TS of SiCl(CH3)3 + Si(OCH3)(OSiH3)3 → Si(CH3)3(OSi(OSiH3)3) + CH3Cl (gas phase), singlet path, step 2 of 2; second reactant: a molecular model of a methoxy group; surface modeled: silica / ωB97X-D3(BJ) / Si-Cl distance (bond that the reaction breaks): 3.94 Å / Si-Cl Mayer bond order (bond that the reaction breaks): 0.00 / C-O distance (bond that the reaction breaks): 2.09 Å / C-O Mayer bond order (bond that the reaction breaks): 0.25 / Si-O distance (bond that the reaction forms): 1.70 Å / Si-O Mayer bond order (bond that the reaction forms): 0.86
gas-phase insertion TS for SiH2Cl2 + SiCl2 → SiH2ClSiCl3, on the S = 0 spin surface / ωB97X-D3(BJ) / Si-Cl distance (breaking bond): 2.30 Å / Si-Cl Mayer bond order (breaking bond): 0.66 / Si-Si distance (forming bond): 2.45 Å / Si-Si Mayer bond order (forming bond): 0.72 / Si-Cl distance (forming bond): 2.28 Å / Si-Cl Mayer bond order (forming bond): 0.70
transition state for SiCl3(CH2CH2CH3) + Si(OCH3)(OSiH3)3 → SiCl2(OCH3)(CH2CH2CH3) + SiCl(OSiH3)3 in the gas phase, singlet path; second reactant: a molecular model of a methoxy group; surface modeled: silica / ωB97X-D3(BJ) / Si-Cl distance (breaking bond): 2.64 Å / Si-Cl Mayer bond order (breaking bond): 0.36 / Si-O distance (breaking bond): 1.81 Å / Si-O Mayer bond order (breaking bond): 0.69 / Si-O distance (forming bond): 1.75 Å / Si-O Mayer bond order (forming bond): 0.82
gaseous SiCl(OH)⁺, doublet, cation of: chloro(hydroxo)silicon / ωB97X-D3(BJ) / Si-Cl distance: 1.958 Å / Si-O distance: 1.576 Å / Cl-Si-O angle: 118 degrees